DFT (r2SCAN) run on LaCoIr2Al4 intermetallic in #166 finished: magnitude of the Co spin magnetic moment with spin-orbit coupling = 0.53 Bohr magnetons
DFT (r2SCAN) run on calcium nickel platinum phosphide (Ca2NiPtP2) in #26 finished: solar-weighted absorptance of an optically thick sample = 55 %, luminous transmittance T_lum for a 10 nm thin film = 30 %, spectral width of the hyperbolic regime = 0.00 eV, average interband dielectric loss factor ε″ over the 800–2500 nm band = 11
DFT (r2SCAN) run on Pt5GaSn in P4/mmm finished: formation enthalpy = -0.42 eV atom⁻¹
r2SCAN+rVV10 run on uranium zirconium selenide (UZrSe4) in #12 finished: formation enthalpy = -1.49 eV atom⁻¹
DFT (r2SCAN) run on Rh4Ir2Pd intermetallic in #166 finished: density of states at the Fermi level with spin-orbit coupling = 1.25 per eV per atom
DFT (r2SCAN) run on Ni3AlSi2 in P-3m1 finished: interband imaginary permittivity ε″ at 3 eV = 10, interband imaginary permittivity ε″ at 5 eV = 9.4
r2SCAN+rVV10 run on AgK2PS4 in #2 finished: elastic stiffness constant C45 = 2.1 GPa, elastic stiffness constant C46 = -2.5 GPa, elastic stiffness constant C56 = 1.0 GPa
DFT (r2SCAN) run on BaAg2TiF8 in P2/m finished: ⟨q_Bader⟩(Ag) = 0.81 e, ⟨q_Bader⟩(Ba) = 1.74 e, ⟨q_Bader⟩(Ti) = 2.53 e, ⟨q_Bader⟩(F) = -0.74 e
DFT (r2SCAN) run on titanium tin oxide (Ti3SnO8) in #3 finished: bulk modulus B0 = 217 GPa
r2SCAN+rVV10 run on Ca3Ga2Bi4 intermetallic in #15 finished: average atomic basin volume of calcium from Bader analysis = 16.2 Å³, average atomic basin volume of gallium from Bader analysis = 21.3 Å³, average atomic basin volume of bismuth from Bader analysis = 47.1 Å³
DFT (r2SCAN) run on Sr2Rh4Sb3As in P-4m2 finished: modulus of the arsenic nuclear quadrupole coupling e²Qq/h = 83.2 MHz, highest zero-field quadrupole resonance frequency of the As nuclei = 41.6 MHz
DFT (r2SCAN) run on scandium zirconium oxide (Sc3ZrO) in #8 finished: average atomic basin volume of scandium from Bader analysis = 15.2 Å³, average atomic basin volume of zirconium from Bader analysis = 38.7 Å³, average atomic basin volume of oxygen from Bader analysis = 11.8 Å³
r2SCAN+rVV10 run on cesium europium chloride (Cs2EuCl4) in #139 finished: electron effective mass m* = 0.51 m₀
DFT (r2SCAN) run on cesium potassium aluminum fluoride (CsK2AlF6) in #14 finished: electric field gradient (EFG) Vzz at cesium nuclei = -12.6 ×10²¹ V/m², EFG asymmetry parameter η at the Cs site = 0.94, modulus of the cesium nuclear quadrupole coupling e²Qq/h = 1.04 MHz, highest zero-field quadrupole resonance frequency of the Cs nuclei = 0.202 MHz, electric field gradient (EFG) Vzz at potassium nuclei = 2.17 ×10²¹ V/m², EFG asymmetry parameter η at the K site = 0.68
DFT (r2SCAN) run on YMn4Ga4Al4 intermetallic in #139 finished: yttrium 4d occupation number per atom = 2.3, yttrium 4d band centre (filled states only, Fermi level at zero) = -2.49 eV, manganese 3d occupation number per atom = 5.8, manganese 3d band centre (filled states only, Fermi level at zero) = -2.39 eV, gallium 4s occupation number per atom = 1.1, gallium 4s band centre (filled states only, Fermi level at zero) = -6.65 eV
r2SCAN+rVV10 shifted to the HSE06 gap run on C13H15N3O2 in #2 finished: photon energy at which the direct absorption coefficient reaches 1 μm⁻¹ = 3.39 eV, calculated blueshift of the absorption onset from the bandgap = 0.04 eV, photon energy at which the direct absorption coefficient reaches 10 μm⁻¹ = 3.64 eV, absorption coefficient at 589 nm from direct transitions = 0.00 per μm, η_max of an ideal 0.5 μm thick solar cell (direct transitions only) = 1.7 %